Calculated properties

We ran the RPA on a second structure type (on r²SCAN's orbitals) on half-Heusler ScNiBi [No. 216] and found that its relative energy ΔE of the PbFCl structure type (RPA) is 158 meV atom⁻¹ and its magnitude of the RPA energy difference from the PbFCl-type phase is 158 meV atom⁻¹. We ran the RPA on a second structure type (on r²SCAN's orbitals) on TiCoBi [F-43m] and found that its relative energy ΔE of the PbFCl structure type (RPA) is 228 meV atom⁻¹ and its magnitude of the RPA energy difference from the PbFCl-type phase is 228 meV atom⁻¹.